First-principles data

According to HISS, O vacancy in the vicinity of the a-InGa3Zn2O8/a-HfO2 interface (4-coordinated site (all Hf) in amorphous HfO2, 3.4 Å away from interface 1) (remark: one site in one model; shallow levels aren't counted; a lower structure may be missing) has a stable charge state across the a-InGa3Zn2O8 band gap of 2 e.
At the HISS level, Mg on Ga's site with added H near the interface of amorphous Al2O3 on amorphous InGa3Zn2O8 (2.3 Å into the amorphous InGa3Zn2O8 from interface 1) (remark: one site in one model; shallow levels aren't counted) shows a stable charge state across the a-InGa3Zn2O8 band gap of 0.00 e.